Simulation summary

Q: What does HSE06 give for a (101) twinning interface in monoclinic ZrO2 (remark: not checked against measurements; a lower structure may exist)?
A: The grain boundary energy is 0.546 J/m².

Task: estimate the r2SCAN+rVV10 result for Bi2/Ta(110) (minimum-energy configuration found, non-reacted with the surface) (remark: this method missed its lab check).
Answer: binding energy per atom against isolated adatoms (positive if bound) 0.03 eV, energy to detach one atom as an isolated adatom 0.06 eV and binding energy per atom against free atoms (positive if bound) 4.27 eV